Simulation summary

Calculations on ordered Ge<sub>0.125</sub>Si<sub>0.875</sub> (#38) (pressurized to 4.5 GPa) with HSE06@PBE yield a calculated lowest direct bandgap of 1.126 eV.

With DFT-PBEsol, we obtain for scandium aluminate (#161) a calculated band gap of 4.65 eV.

With MACE-MPA-0+D3(BJ) (machine-learned potential), we obtain for the lutetium yttrium oxide LuYO<sub>3</sub> (#156) (at the lattice parameters of LaYO<sub>3</sub>) a lowest optical phonon frequency at Γ (imaginary shown as negative) of 73.06 cm-1.

Calculations on the yttrium scandium nitride YSc<sub>4</sub>N<sub>5</sub> (#71) (+1.6% equibiaxial strain in (001)) with DFT-r2SCAN yield an a-axis lattice constant of 3.293 Å, a b-axis length of 4.681 Å, a unit-cell parameter c of 16.13 Å, a ρ of 4.524 g cm⁻³, a ⟨d<sub>NN</sub>⟩ of 2.274 Å and a minimum first-shell distance around Sc of 2.251 Å.

Calculations on the indium gallium aluminum phosphide In<sub>2</sub>Ga<sub>2</sub>AlP<sub>5</sub> (#5) (ordered C2 structure) with DFT-r2SCAN (remark: doubtful) yield an average electron effective mass of 0.21 m0.

With LAK, we obtain for Nb<sub>3</sub>AsP<sub>2</sub> (#8) (+1% equibiaxial strain in (010)) (remark: doubtful: the average over energy may be far from the value at the Fermi level itself, and can even change the other way) a D(E) averaged from about 0.4 eV below to about 0.4 eV above E<sub>F</sub> of 0.243 states/eV per atom.

With MACE-MPA-0+D3(BJ) (machine-learned potential), we obtain for the tungsten molybdenum sulfide WMo<sub>2</sub>S<sub>6</sub> (#8) (-1.5% [010] uniaxial strain) a mean atomic volume of 17.5 Å³ per atom.

With AM05, we obtain for the cobalt nickel oxide CoNi<sub>5</sub>O<sub>6</sub> (#164) (-1.2% equibiaxial strain in (0001)) a net magnetization of 0.08 μB/atom.

With SevenNet-l3i5+D3(BJ) (machine-learned potential), we obtain for Zn<sub>4</sub>GeSiO<sub>8</sub> (#82) (+0.75% [001] uniaxial strain) an E<sub>strained</sub> − E<sub>unstrained</sub> of 0.153 meV atom⁻¹ and an axial stress under uniaxial loading (tensile positive) of 0.557 GPa.

With revPBE, we obtain for TiTaRu<sub>2</sub> intermetallic (#225) (pressurized to 3 GPa) a ⟨v<sub>F</sub>⟩ of 3.398 10⁵ m/s.

Calculations on the lead iron tin oxide PbFe<sub>2</sub>SnO<sub>6</sub> (#146) (sheared by +6.75% between the [1-100] and [11-20] axes) with DFT-PBE yield a ⟨d<sub>NN</sub>⟩ of 2.014 Å, a minimum first-shell distance around Pb of 2.434 Å and a maximum first-shell bond length around lead of 2.654 Å.

With SevenNet-l3i5 (machine-learned potential), we obtain for the magnesium copper zinc oxide Mg<sub>2</sub>CuZnO<sub>4</sub> (#99) a Hill shear modulus of 64.39 GPa, an aggregate Young's modulus Y (VRH) of 170.4 GPa, a C11 of 269.5 GPa, a C12 of 83.91 GPa, a C13 of 135.8 GPa and a C33 of 197.4 GPa.